GGA-PBEsol predicts that a nitrogen atom occupying an oxygen lattice site (N_O) (site 1 of 9) in rhombohedral Ca3SiO5 (space group R3m, #160) (1-in-15 replacement) has a net spin magnetization integrated over the cell of 1 Bohr magnetons and a largest atomic spin magnetic moment of 0.407 Bohr magnetons.